Computed values

Compound, Space group, System, Theory, Remark, Surface energy [J/m²]
Al2Ti5N3(01-12), R-3m, -, r²SCAN, -, 1.8
Zr2Se3, C2/m, (001) surface, r2SCAN+rVV10, -, 0.7
La4CoSn(110), C2/m, no spin, PBEsol, -, 0.7
CsFe2As2(001), I4/mmm, -, r²SCAN, -, 0.3
Zr2Co12P7(21-31), P-6, -, r²SCAN, -, 2.1
Ag2MnSiSe4(010), Pmn2_1, -, r²SCAN, -, 0.2
Zr5Si3B(10-12), P6_3/mcm, -, r²SCAN, -, 2.0
Sc3TiPd4(111), P4/mmm, -, r²SCAN, -, 1.4
Fe3Zn10(111), Fmm2, -, r²SCAN, -, 1.3
Ba3Au4Sn4, Immm, (114) surface, r²SCAN, -, 0.5
AcRh6Sn4, P-6m2, (30-31) surface, r²SCAN, -, 1.5
Ag3AuTe2(321), I4_132, -, r2SCAN+rVV10, -, 0.5
CuZn3InS5(051), C222_1, -, r²SCAN, -, 0.6
Hf3Si2(301), P4/mbm, -, r²SCAN, -, 2.3
HfCrB4, P6/mmm, (10-13) surface, r²SCAN, -, 3.0
AgSbTe(101), C2/m, -, r²SCAN, -, 0.2
AgAuF4, I4/mcm, (111) surface, r²SCAN, -, 0.4
La3GaSe6(021), Cmc2_1, -, r2SCAN+rVV10, -, 0.6
Zr2RhCu(100), Fm-3m, -, r2SCAN+rVV10, -, 2.2
MnAl2Si(11-20), P6_3/mmc, -, r²SCAN, -, 1.4
AgCuHgSiS4, I-4, (101) surface, r2SCAN+rVV10, -, 0.5
Mg3SeS2(101), Cc, -, r2SCAN+rVV10, -, 0.7
K4RuO5(001), C2, -, r²SCAN, -, 0.4
Sr2NiTaO6(001), I4/m, -, r²SCAN, -, 1.2
In5SnSb3Te, C2221, (011) surface, r2SCAN+rVV10, -, 0.5
ZnGa2S4(0001), P-3m1, -, r2SCAN+rVV10, -, 0.1
Ca2GeO4(02-21), P-3m1, -, r²SCAN, may be polar, 1.2
Sr5In2Bi6(130), Pbam, -, r2SCAN+rVV10, -, 0.6
PbSnS3, Pnma, (102) surface, r2SCAN+rVV10, -, 0.4
koechlinite (Bi2MoO6), -, (011)-oriented surface, r2SCAN+rVV10, -, 0.8
ordered Hg0.25Cd0.75S(110), P-43m, -, r2SCAN+rVV10, -, 0.5
ordered Ta0.5Nb0.5O2(011), P2_1, -, r²SCAN, may be polar, 1.3